First-principles data

Calculations on a Fe substitutional in diamond cubic Si in Fd-3m (charge +1, spin 3/2, about Cs symmetry, nucleus: Si with 3 Si at 2.33 to 2.37 Å and 1 Fe at 2.36 Å, 2.36 Å from the atom with the most spin) with DD-PBE0 on HSE06 geometries (remark: not fully relaxed; may be spin-contaminated; not a gapped ground state in this method; sensitive to the k-mesh) yield an atomic spin population (Voronoi partitioning) of 0.038 electrons.